Calculated properties

Ag3AuTe2 [#155] was studied in DFT (LDA) (remark: doubtful), where its electron effective mass equals 0.29 m_0.
Ag2CdGeTe3Se [#8] was studied in r2SCAN+SOC (remark: doubtful: it includes the strain energy of another functional's geometry), where its E_mix (ref. Ag2CdGeTe4 and Ag2CdGeSe4, both I-42m) equals 6.411 meV/atom.
Within OFR2, Ni2AuSi [#123] (on the lattice of Ni2AuGa) is found to have an average electron speed at the Fermi level of 3.089 10⁵ m/s.
BeZnSi2SbP3 [#1] was studied in PET-OMat-S (machine-learned potential), where its formation energy equals -0.20 eV atom⁻¹.
Ti4ZnCoN2 [Amm2] (+2.4% biaxial strain in the (010) plane, other dimensions held) was studied in DFT-HSE06, where its calculated electronic band gap equals 0.00 eV.
Within DFT-PBEsol, A15 Ta3Au [#223] (+1% uniaxial strain along [001], other dimensions held) is found to have a lowest Γ-point phonon frequency excluding acoustic modes (imaginary reported as negative) of 70.77 cm^-1.
RbTaSe2 [#187] was studied in DFT-PBEsol (remark: without LO-TO splitting), where its highest optical phonon frequency at Γ equals 263 cm^-1.
Sc2RuNi [P4/mmm] (at 10 GPa) was studied in AM05 (remark: doubtful), where its average electron speed at the Fermi level equals 3.958 10⁵ m/s.
MgRuGa [#47] (+0.8% biaxial strain in the (100) plane) was studied in DFT-HSE06 (remark: without LO-TO splitting), where its highest optical phonon frequency at Γ equals 304 cm^-1.
CsRbLi2S2 [P4mm] was studied in DFT-PBEsol, where its K0 equals 23 GPa.
Within LAK, CaZr2Ir2 [#139] is found to have a DOS near EF (about ±0.2 eV) of 0.701 states/eV per atom.
Within DFT-r2SCAN, K4H2ClBr [#10] (at 6 GPa) is found to have a lowest Γ-point phonon frequency excluding acoustic modes (imaginary reported as negative) of 45.71 cm^-1.